DFT results

According to HSE06, a Si-for-Al substitution paired with a N-site vacancy (Si_Al–V_N) in wurtzite aluminium nitride (P6_3mc, hexagonal) (charge +1, spin 1/2, about Cs symmetry, nucleus: N with 1 Si at 1.80 Å and 3 Al at 1.91 to 1.94 Å, 1.8 Å from the atom with the most spin) has an isotropic ¹⁴N hfcc of 18.7 MHz, a dipolar hyperfine coupling T of ¹⁴N (A∥ = A_iso + 2T) of 2.43 MHz, a ¹⁴N nuclear quadrupole coupling constant of 0.96 MHz, a nuclear quadrupole coupling asymmetry η of 0.12, a spin-up minus spin-down electron count in the atom's Voronoi cell of 0.051 electrons and a PAW-sphere s spin population of the atom of 0.006 electrons.